DFT results

Task: estimate the DFT (LDA) result for InGaAlBSb₄ (space group P222) (remark: doubtful: it includes the strain energy of another functional's geometry).
Answer: ΔH_mix relative to Ga₂AlBSb₄ (P4̄2m) and In₂AlBSb₄ (P4̄2m) 7.525 meV atom⁻¹